DFT results

- Pd12Ag5Au (C2/m, no. 12): DFT-r2SCAN Fermi-level density of states g(EF) in the presence of SOC 0.99 per eV per atom